bare W(110), reaction Mo(cht)(CO)3 → C10H7MoO3* + H* (by C-H scission; Mo(cht)(CO)3 = tricarbonyl(cycloheptatriene)molybdenum) at a full inhibitor layer of butanal (bound by butanal → C4H7O* + ½ H2; 4.0 per nm²), 1.48 nm² cell; r²SCAN+rVV10; reacting C–H bond distance at the saddle point: 1.81 Å; reacting H–W bond distance at the saddle point: 2.15 Å; reacting C–W bond distance at the saddle point: 3.90 Å
clean Ru(0001), reaction CoCp2 → C10H9Co* + H* (by C-H scission; CoCp2 = bis(cyclopentadienyl)cobalt) at a full inhibitor layer of butanethiol (bound by BuSH → C4H9S* + ½ H2; 5.7 per nm²), less one molecule per cell,, 1.57 nm² cell; r²SCAN+rVV10 (remark: the inhibitors move aside, over an unknown barrier); reacting C–H bond distance at the saddle point: 1.54 Å; reacting H–Ru bond distance at the saddle point: 1.67 Å; reacting C–Ru bond distance at the saddle point: 2.04 Å